Computed values

Task: estimate the PBEsol result for zinc-blende aluminum antimonide (uniaxial [110] strain of +1%).
Answer: lowest zone-center optical phonon frequency (negative if imaginary) 308.7 cm^-1, mean phonon thermal conductivity κ$_{ph}$ at a temperature of 300 K 42.61 W/(m·K) and average lattice thermal conductivity of the isotopically pure crystal at room temperature 43.68 W/(m·K)
When unstrained AlSb (zincblende, F-43m) is measured, the thermal conductivity is 57 W/(m K) (298 K).

Q: What does HSE06 give for Ba$_{4}$MgTe$_{5}$ in #166?
A: The formation energy from the elements is -1.78 eV per atom.